When the band of the O-H stretch of weakly hydrogen-bonded OH bonded to Si (mixed with the O-H stretch of weakly hydrogen-bonded OH bonded to Hf and Si; one mode per cell) at the reacting site after the step O-HfBr3* + H → O-HfBr2* + HBr (earlier: HfBr4 binds at O-H and loses Br as HBr) on α-cristobalite SiO<sub>2</sub>(101) surface with 4.9 single silanol groups per nm² (1.6 nm² cell) is calculated with DFT (PBEsol) (remark: the product may have lower forms), the mean bond length ⟨r⟩ of the stretching bonds is 0.989 Å.
We ran rev-vdW-DF2 on the band of the antisymmetric N-H stretch of weakly hydrogen-bonded NH2 bonded to Si (one mode per cell) at the reacting site after the step N-H* + N-HfCl3* → (N)2HfCl2* + HCl (earlier: HfCl4 binds at N-H and loses Cl as HCl) on β-phase Si<sub>3</sub>N<sub>4</sub> (0001) surface with areal densities of 6.0 NH<sub>2</sub>/nm² and 6.0 NH/nm² (1.5 nm² cell) (remark: the product may have lower forms) and found that its mean bond length ⟨r⟩ of the stretching bonds is 1.017 Å.